First-principles data

amorphous InGaZnO4 with a low mass density of 4.75 g cm⁻³, Zn atom (bonded to 3 O at 1.87 to 1.95 Å), defect-free, quenched sample 4 / r2SCAN with semicore states (remark: such values missed their lab check; a learned potential made the glass) / quadrupole coupling C_Q of ⁶⁷Zn: 50.6 MHz